Computed values

amorphous InGaZnO4, O atom (bonded to 3 In and 1 Ga; 3.36 Å from the defect) at an O vacancy (charge +2; the missing O was bonded to 1 In, 1 Ga and 1 Zn; nearest metals In at 2.1 Å, Ga at 2.3 Å, Zn at 2.4 Å, In at 3.0 Å and In at 3.4 Å); LAK on r2SCAN geometries (remark: such values missed their lab check; a learned potential made the glass; the sign means little, as η is near 1); quadrupole coupling C_Q of ¹⁷O: 3.52 MHz